Ge5Se4Te in Immm
functional: GGA-PBEsol
minimum optical phonon frequency ω$_{min}$ at the Γ point (imaginary modes negative): -85.61 cm-1

Hg2Zn2SSe3 in R3m
functional: r²SCAN
minimum optical phonon frequency ω$_{min}$ at the Γ point (imaginary modes negative): 15.84 cm-1

rhombohedral Ga$_{2}$Al$_{3}$PBi$_{4}$ in R3m, No. 160, on the lattice of Ga2Al3PSb4
functional: GGA-PBEsol
minimum optical phonon frequency ω$_{min}$ at the Γ point (imaginary modes negative): 19.01 cm-1

wurtzite-stannite Cu$_{2}$CdSiS$_{4}$, +1.5% uniaxial strain along [010]
functional: GGA-PBEsol
minimum optical phonon frequency ω$_{min}$ at the Γ point (imaginary modes negative): 50.67 cm-1

tetragonal Be$_{2}$MgCdSe$_{4}$ in I-4, No. 82
functional: GGA-PBEsol
minimum optical phonon frequency ω$_{min}$ at the Γ point (imaginary modes negative): 71.21 cm-1
average high-frequency dielectric constant: 6.258
n$_{∞}$ (orientational average): 2.502
optical anisotropy Δn (n$_{e}$ − n$_{o}$): -0.069

cubic RbCaIrH$_{6}$ in F-43m, No. 216
functional: MACE-MPA-0 (machine-learned potential)
minimum optical phonon frequency ω$_{min}$ at the Γ point (imaginary modes negative): 116.6 cm-1

tetragonal TiVGe in I4/mmm, No. 139, +1% uniaxial strain along [100], other dimensions held
functional: r²SCAN
minimum optical phonon frequency ω$_{min}$ at the Γ point (imaginary modes negative): 132.2 cm-1

Tl3H2F in Immm, at 1.5 GPa
functional: HSE06
minimum optical phonon frequency ω$_{min}$ at the Γ point (imaginary modes negative): -508.1 cm-1